DFT results

When NaNbS3 [R-3] is calculated with HSE, the Debye temperature from elastic constants is 262.9 K. We ran BEEF-vdW on Cr2Ir [Cmcm, orthorhombic] (sheared by +2.25% between the [100] and [010] axes) and found that its DOS near EF (about ±0.2 eV) is 1.251 states/eV per atom, its strain-induced change in total energy is 2.900 meV/atom and its σ_shear is 3.175 GPa. When TiAlC2 [P4/mmm, tetragonal] (at the lattice parameters of HfAlC2) is calculated with PET-OMAD-S (machine-learned potential) (remark: without LO-TO splitting), the highest-frequency Γ mode without LO–TO splitting is 567 cm⁻¹. We ran r²SCAN on Ga2SiTe [I-42d, tetragonal] and found that its average volume per atom is 26 Å³/atom. When RbKMg2As2 [P4mm, tetragonal] is calculated with MS2 (remark: doubtful: it includes the strain energy of another functional's geometry), the ΔHf is -0.7 eV atom⁻¹. We ran PET-MAD-S 1.6 (machine-learned potential) on NiPtPd8Bi2 [C2/m] (at 3 GPa) and found that its min. optical phonon freq. at Γ (imag. as negative) is 67.21 cm⁻¹. We ran MACE-MPA-0 (machine-learned potential) on BaCdBiH [P3m1] and found that its ΔHf is -0.6 eV atom⁻¹. We ran r²SCAN on KTaP2 [I-42d] and found that its average volume per atom is 31 Å³/atom. We ran PBEsol+D3 on K2PbSe2O8 [R-3m, rhombohedral] (ε_biax = -0.8% in the (11-20) plane) and found that its average volume per atom is 15 Å³/atom. When Ta3Sn [Pm-3n] (-1% uniaxial strain along [111]) is calculated with GGA-PBEsol (remark: doubtful: a reported test of magnetic order or of stability may not show what is said of it), the strain-induced change in total energy is -0.912 meV/atom and the uniaxial stress (+ tensile, − compressive) is 0.654 GPa. We ran PET-OMat-S (machine-learned potential) on Ga2Al4N5As [Cm, monoclinic] and found that its Debye temperature from elastic constants is 610.5 K. When MgLaZn2Ga [I-4m2, tetragonal] is calculated with PET-OMat-S (machine-learned potential), the elastic stiffness constant C44 is 41.22 GPa, the Poisson's ratio νH in the Hill approximation is 0.306, the speed of sound (longitudinal, polycrystalline) is 4.038 km/s, the polycrystalline shear wave velocity is 2.135 km/s and the Debye temperature from elastic constants is 256.3 K. When MgZn5S4Se2 [P3m1, trigonal] (ε_biax = -1% in the (0001) plane) is calculated with r²SCAN, the calculated E_gap is 2.2 eV. When TaTiNb4Si4 [P4/m, tetragonal] is calculated with SevenNet-0 (machine-learned potential), the min. optical phonon freq. at Γ (imag. as negative) is 68.57 cm⁻¹. When BaAlGaSiSe6 [P1] is calculated with r²SCAN, the highest zone-center phonon frequency of the computed cell is 437.2 cm⁻¹ and the enthalpy of mixing ΔH_mix from the P1 end members BaGa2SiSe6 and BaAl2SiSe6 is 1.163 meV/atom. When Na3Tl2Br5 [C2/m, monoclinic] is calculated with HSE, the ΔHf is -1.4 eV atom⁻¹. When MgYAuAg [F-43m, cubic] is calculated with PET-OMAD-S (machine-learned potential), the B0 is 80 GPa. When CdZnTe2 [Pmc21] (+1.5% shear strain between [100] and [001]) is calculated with PBE0, the calculated lowest direct bandgap is 2.461 eV. We ran HSE on CuAu-type copper gallium diselenide and found that its calculated lowest direct bandgap is 0.949 eV. When CuGaSe2 (I-42d) is measured, the band gap is 1.64 eV. When InAl4Sb5 [I-4m2, tetragonal] (ε_biax = -2.4% in the (001) plane, all other strains zero) is calculated with HSE, the calculated lowest direct bandgap is 1.676 eV. When ScAlN2 [P4/nmm, tetragonal] (at 3 GPa) is calculated with GGA-PBEsol (remark: without LO-TO splitting), the highest-frequency Γ mode without LO–TO splitting is 781 cm⁻¹. When Co2FeZn [P4/mmm] is calculated with GGA-PBEsol, the elastic stiffness constant C12 is 69.80 GPa, the elastic stiffness constant C13 is 179.2 GPa, the elastic stiffness constant C33 is 216.2 GPa, the elastic stiffness constant C44 is 152.3 GPa, the maximum local spin moment is 2.728 μ_B and the Poisson's ratio νH in the Hill approximation is 0.325. We ran GGA-PBEsol on CdZn5S5Se [P3m1, trigonal] and found that its average volume per atom is 21 Å³/atom. When Ga2Al3P5 [R3m, rhombohedral] is calculated with HSE, the calculated E_gap is 2.2 eV.